Simulation summary

hydroxylated α-cristobalite SiO2(101) (single silanols, 4.9 OH/nm²), band of the Si-O stretch of OH bonded to Si (mixed with the bend of OH bonded to Si; motion of the slab's own bonds; the lower in wavenumber of 2 such; one mode per cell) at the reacting site before the step O-HfCl3* + Me2NNH2 → O-HfCl2(NHNMe2)* + HCl (earlier: HfCl4 binds at O-H and loses Cl as HCl), 1.6 nm² cell by GGA-PBEsol (remark: not checked against measurements) -> IR intensity per cell with the field normal to the surface 0.0 km/mol